First-principles data

The reaction Ga(CH3)2* → GaCH3* + CH3* (decomposition of an adsorbed fragment; the group's CH3 moves to a surface Al atom that is three or more bonds from its site, and its Ga atom bonds to a surface N atom that is two bonds from its site) at two bonded surface atoms (Al-H and N-Ga(CH3)2) on otherwise unpassivated AlN(10-10) surface (surface supercell of 1.23 nm²) was studied in r²SCAN+rVV10 (remark: not checked against measurements), where its reaction energy equals -0.03 eV and its reaction energy (to the product, at the best site found) equals -0.20 eV.
Within r²SCAN, an O atom (bonded to 3 In and 1 Ga; 3.40 Å from the defect) at interstitial H (charge +1; as a hydroxyl; nearest metals Ga at 2.4 Å, Ga at 2.6 Å, Ga at 2.6 Å, In at 2.6 Å and In at 2.9 Å) in amorphous 3:2:1 indium-gallium-zinc oxide (remark: not checked against measurements; a learned potential made the glass; without the cell's charged background, about 0.2 eV higher per unit of positive charge; with the core hole its sign may differ) is found to have an initial-state O 1s binding-energy shift (relative to its element's mean in the defect-free film) of 0.11 eV and an initial-state O 1s binding-energy shift (relative to the same atom without the defect) of 0.21 eV.
An O atom (bonded to 1 Ga and 3 Zn; 3.63 Å from the defect) at an O vacancy (charge +2; the missing O was bonded to 1 Ga and 3 Zn; nearest metals Ga at 2.1 Å, Zn at 2.4 Å, Zn at 2.4 Å, Zn at 2.6 Å and Zn at 3.3 Å) in amorphous Ga-Zn mixed oxide with a molar Ga-to-Zn ratio of 1:2 was studied in r²SCAN (remark: such values missed their lab check; a learned potential made the glass; includes a lasting rearrangement of the glass), where its quadrupole coupling C_Q of ¹⁷O equals -2.82 MHz and its field-gradient asymmetry η equals 0.48.
Within r²SCAN+rVV10, the band of the bend of H bonded to Si and Sn (the higher in wavenumber of 2 such; one mode per cell) at the reacting site after the step SnH4(g) → SnH3* + H* (at neighbouring atoms of two dimers in one row (bare Si and bare Ge)) on adsorbate-free Si(001)-(2x1) (simulation cell of 2.4 nm²) (remark: the product may have lower forms) is found to have a harmonic wavenumber of 664 cm-1 and a harmonic wavenumber with D in place of H of 470 cm-1.